DFT results

Q: What does r2SCAN+rVV10 give for C$_{2}$H$_{6}$ adsorbed on the α-quartz SiO$_{2}$ (0001) surface (9.7 geminal silanols nm⁻²) (coverage 0.70 per nm², intact)?
A: The shortest nonbonded distance from adsorbate H to surface O is 2.60 Å, the largest change in C-H bond length on adsorption is 0.002 Å and the largest change in C-C bond length on adsorption is 0.000 Å.

Task: estimate the r²SCAN result for S-for-Si substitution at the CSL interface of tetragonal WSi$_{2}$(110) and TiN(111) (N-terminated) (one solute atom per 0.71 nm², matched at 4:9 surface cells, rotated by 0.2°, TiN strained by 1.2% and 0.4%) (remark: this method missed its lab check; an idealized interface, with no sites tried inside the TiN; the fracture surfaces are metastable).
Answer: Rice-Wang change in the work of separation per solute atom (negative if embrittling) (solute on the WSi2 fracture surface) -2.64 eV and change in the work of separation per area (solute on the WSi2 fracture surface) -0.60 J/m²